{"formula": "free-standing (-111) slab of monoclinic (P21/c) Hf0.5Zr0.5O2 with 3 cation layers", "case": "alternating Hf/Zr planes, optimized in-plane lattice constants, areas from the as-cut cell, no adsorbates", "xc": "PBEsol on r2SCAN+rVV10 geometries", "remark": "not checked against measurements", "surface formation energy (mean of both faces) [J/m2]": 1.1, "energy above the bulk monoclinic (P21/c) polymorph [meV per cation]": 489.4, "absolute vacuum-level difference between the two surfaces [eV]": 0.00}
{"formula": "wurtzite AlN", "sg": "P63mc", "case": "Zr on Al's site, charge +1", "xc": "DFT-PBEsol", "on-site spring constant k_min of zirconium in the most compliant direction [eV/Å²]": 24.3, "on-site force constant of Zr along the intermediate principal axis [eV/Å²]": 31.1, "on-site force constant of Zr along the stiffest direction [eV/Å²]": 31.1}
{"formula": "gas-phase reaction NH2CH2CH2NH2 → CH2CHNH2 + NH3", "xc": "optB88-vdW//PBE0-D3(BJ)", "remark": "the same calculation in ωB97M-V missed its lab check on main-group barriers", "one-step enthalpy of activation, 298 K [kJ mol⁻¹]": 270.4}
{"formula": "Cl on the Ru site at the Σ3 (112)[11̄0] symmetric tilt grain boundary of CsCl-type RuAl", "case": "solute coverage 1.15 atoms/nm²", "xc": "DFT (r2SCAN)", "remark": "not checked against measurements", "energy of segregation from the same kind of site in bulk RuAl to the most stable site (negative if bound) [eV]": -0.88}
{"formula": "amorphous indium gallium zinc oxide with an atomic ratio of In:Ga:Zn = 2:3:1", "case": "In atom (neighbours O at 2.13, 2.13, 2.14, 2.17 and 2.19 Å; nearest metal In at 3.22 Å; 4.53 Å from the defect) at an O vacancy (charge +1; the missing O was bonded to 2 Ga and 1 Zn; nearest metals Ga at 1.8 Å, Zn at 2.0 Å, In at 2.5 Å, Ga at 3.0 Å and Zn at 3.2 Å)", "xc": "HSE06 on r2SCAN geometries", "remark": "not checked against measurements; a learned potential made the glass; it may ionize in a larger cell; this method's Ga and In couplings were 30 to 70% too small in two measured radicals; the isotropic part lacks core polarization; this form is never the stable one in HSE06", "isotropic hyperfine interaction with the indium-115 nucleus [MHz]": 163, "A_min(¹¹⁵In) (hyperfine principal value of smallest magnitude) [MHz]": 160, "¹¹⁵In A-tensor principal value (middle by absolute value) [MHz]": 160, "principal value of A(¹¹⁵In) with the largest magnitude [MHz]": 169}
{"formula": "6.25 cat% Sr-doped polar orthorhombic HfO2 (Pca21) with charge-compensating vacancies on 3.12% of the oxygen sites and dopants sequentially filling neighboring cation layers perpendicular to the c axis", "case": "no external stress, supercell composition Hf30Sr2O62", "xc": "r2SCAN+rVV10", "remark": "not checked against measurements", "average high-frequency dielectric constant ε_∞": 4.62}
{"formula": "the gas-phase dissociative ionization e⁻ + SI → S + I⁺ + 2 e⁻", "xc": "ωB97M-V//ωB97X-D3(BJ)", "remark": "not checked against measurements", "thermochemical threshold at 0 K [eV]": 12.48}
{"formula": "hexagonal hafnium metal", "sg": "P6_3/mmc", "case": "vacancy-mediated aluminum diffusion, substitutional on the Hf site, paired with V_Hf", "xc": "DFT (r2SCAN)", "m_Al, lowest-energy state [μB]": 0.0, "ground-state relaxation volume [Å³]": -15.1, "d_min(Al-Hf) in the lowest-energy configuration [Å]": 3.05}